Calculated properties

Calculations on the reaction Mo(CO)5* + H2 → MoH(CO)5* + H* (with that H on an atom that held the fragment) on TiN(111), with a full layer of O in the places of the next N, and H on one O in three, carrying the product of Mo(CO)6 → Mo(CO)5* + CO (0.93 nm² cell) with RPBE//r²SCAN+rVV10 (remark: not checked against measurements; the precursor's own reaction is doubtful; the saddle may be that of another motion) yield a transition-state energy relative to the adsorbed state of 0.27 eV and a transition-state energy referenced to the reactants at infinite separation of 0.31 eV.
Calculations on an O atom (bonded to 2 In and 1 Ga; 3.42 Å from the defect) at an O vacancy (charge +2; the missing O was bonded to 1 In, 1 Ga and 1 Zn; nearest metals In at 2.6 Å, Zn at 2.7 Å, Zn at 2.8 Å, Ga at 2.9 Å and In at 3.1 Å) in amorphous InGaZnO4 generated with a cooling rate of 270 K/ps with r2SCAN meta-GGA (remark: such values missed their lab check; a learned potential made the glass; includes a lasting rearrangement of the glass) yield a ¹⁷O quadrupolar coupling constant C_Q of 5.19 MHz and a quadrupole asymmetry parameter η of 0.45.
Calculations on Te on O's site in alpha-quartz SiO2 [P3221] (net spin 1 μB at charge +3 and 2 μB at charge +2) with r2SCAN meta-GGA (remark: it has rearranged away from the named sites; a lower electronic state was found; an unsure charge correction; one charge would lose its carrier to a band; such values missed their lab check) yield an accepting-mode phonon energy ħΩ for charge state +3, along the +3/+2 configuration coordinate of 21 meV, a relaxation energy in charge state +2, from the equilibrium geometry of charge state +3 of 2.24 eV, a S_HR in charge state +2, from the geometry of charge state +3 of 140, an accepting-mode phonon energy ħΩ for charge state +2, along the +3/+2 configuration coordinate of 14 meV and a free-to-bound emission linewidth at 0 K (electron capture in charge state +3) of 0.65 eV.
With rev-vdW-DF2, we obtain for the reaction MoOF4* + AlH2* → MoOF3* + AlH2F* on Mo(110) (remark: this method puts whole depositions too far uphill) a surface reaction energy ΔE, each adsorbate in its own cell of -1.40 eV.
With ωB97M-V//ωB97X-D3(BJ), we obtain for gaseous RuO(OH)2 (name: dihydroxooxoruthenium) (remark: the singlet is spin-contaminated, so the true gap may differ much; a ground state's spin is unsure) an electronic energy of the singlet state with respect to the triplet state of -0.05 eV.
With r²SCAN + Landauer transport, we obtain for Co at the (11-22)[1-100] symmetric tilt grain boundary in hcp Ru (substituting for Ru, 4.23 solute atoms per nm²) (remark: this method missed its lab check on pure metals' clean boundaries; the functionals differ widely on the added resistance; what a magnetic solute adds depends strongly on the functional; the functionals differ on the solute's moment; may not be converged) a change in specific resistance relative to the clean grain boundary of 0.1 fΩ m², a resistance-area product of 0.492 fΩ m², a mean electron reflectance of 45.2 % and an area-normalized Landauer conductance of 0.9199 ×10¹⁵ S/m².
With ωB97M-V//ωB97X-D3(BJ), we obtain for gaseous Nb(OH)2 (name: dihydroxoniobium) an E(cation//cation) − E(cation//neutral) of -0.08 eV and an energy change on structural relaxation of the anion after vertical electron attachment of -0.01 eV.
With r²SCAN+rVV10, we obtain for h-BN-like Ga0.75Sc0.25N with 16.7% La substitution on the cation sublattice, layers constrained to be planar (stress-free, one quasi-random Ga28Sc12La8N48 cell) (remark: not checked against measurements) an a-axis length of 3.559 Å and a unit-cell parameter c of 4.815 Å.
Calculations on the reaction SiH3Cl(g) → SiH3* + Cl* (dissociative adsorption; SiH3 goes to the Si rest atom and Cl to the Si adatom) at an adatom and the nearest rest atom (bare Si and bare Si) on clean Si(111)-2×2 with adatoms (1.54 nm² cell) with HSE06-D3(BJ)//r²SCAN+rVV10 (remark: not checked against measurements) yield a ΔE_ads of the pre-reaction complex (negative when bound) of -0.48 eV and a relative energy of the product (non-interacting reactants taken as zero) of -2.35 eV.
With ωB97M-V//ωB97X-D3(BJ), we obtain for the gas-phase silylation MoCp(CO)2(NO) + SiH4 → Mo(SiH3)(CO)2(NO) + CpH an Eckart κ(T) for the highest transition state at T = 100 °C of 1, an Eckart κ(T) for the highest transition state at T = 200 °C of 1, an Eckart κ(T) for the highest transition state at T = 300 °C of 1 and an Eckart κ(T) for the highest transition state at T = 400 °C of 1.
With ωB97M-V/SMD//B3LYP-D4 with 12 explicit outer waters, we obtain for H⁺ release in aqueous medium ([Cu(C2H6O7P2)(H2O)3] + H2O ⇄ [Cu(C2H5O7P2)(H2O)4]⁻ + H⁺) (ligand, in any protonation state: 1-hydroxyethane-1,1-diphosphonate) (remark: this method missed its lab check; the method's mean absolute error on like measurements is 1.6 log units) a pK_a at 25 °C of 4.9 and a ΔG° of reaction at 25 °C of 28.1 kJ/mol.
With LAK on r²SCAN geometries, we obtain for 4H-SiC (P63mc) with In on 2.78% of the C sites (1.3×10²¹ cm⁻³) (periodic array of neutral dopants, site beside 4 Si (hexagonal), at the undoped r2SCAN lattice, site symmetry 3m, no spin-orbit coupling) (remark: not checked against measurements) a calculated undoped host band gap of 3.008 eV.
With scalar-relativistic r²SCAN, we obtain for an isolated pair of neutral Zn and Nb atoms (lowest electronic state found) an energy separation of the two lowest-lying electronic configurations found at an internuclear distance of 2.4 Å of 0.01 eV and an energy separation of the two lowest-lying electronic configurations found at an internuclear distance of 2.6 Å of 0.04 eV.
Calculations on the reaction OH(surface) + 1/2 F2(g) → F(surface) + 1/2 O2(g) + 1/2 H2(g) on amorphous HfO2 with 6.7 F per nm² put in place of OH, relative to a starting surface with 6.7 OH per nm² (1.20 nm² cell) with rev-vdW-DF2//r²SCAN+rVV10 (remark: not checked against measurements; a rebuilt layer, which a real surface needn't reach; one patch of a glass that a learned potential made) yield a mean energy of reaction for building up this coverage from zero of -0.64 eV.
With r2SCAN meta-GGA, we obtain for an O vacancy in a stack of amorphous HfO2 and amorphous SiO2 between TiN(001) electrodes with 1.7 more O per nm² (6.5 Å from the electrode's outer plane at interface 2 (with the amorphous SiO2), in the amorphous SiO2, at a site bonded to 2 Si, 8.6×10¹³ per cm²) (remark: one site in one model; includes a wider rearrangement of the stack; not checked against measurements) a formation energy with the electron reservoir at the electrode Fermi level and O2 molecules as the atomic reservoir of 5.42 eV, an O scavenging energy, site to electrode interstitial (negative if favorable) of 6.95 eV, an O scavenging energy, site to pre-existing electrode N vacancy (negative if favorable) of 0.84 eV and a ΔE for O transfer from this site to the nearest interface (negative = exothermic) of 2.87 eV.
Calculations on NO adsorbed on Si-terminated TaSi2(10-12) with optB88-vdW//rev-vdW-DF2 (remark: the same calculation in rev-vdW-DF2 missed its lab check on binding energies; the surface itself rearranges) yield a harmonic ΔG_ads at 200 °C, 10 Pa of -1.74 eV, a harmonic ΔG_ads at 300 °C, 10 Pa of -1.48 eV and a harmonic ΔG_ads at 400 °C, 10 Pa of -1.22 eV.